Computed values

Crystal & Space group & Theory & Result \\
\hline
Hf$_6$CoBi$_2$ & P$\bar{6}$2m & DFT-r2SCAN & permittivity at 633 nm (ε1) 1.6; permittivity at 633 nm (ε2) 20 \\
P$_4$ON$_6$ & Pc & DFT-r2SCAN & calculated band gap 4.98 eV \\
Pb$_2$OF$_2$ & P4$_2$/nmc & DFT-r2SCAN & hole mass (in the ab plane) 3.9 m_e; hole mass (along c) 13 m_e \\
CsBiGeCl$_6$ & P312 & r2SCAN+rVV10 & calculated least direct gap 3.49 eV; calculated band gap with spin-orbit coupling 2.65 eV \\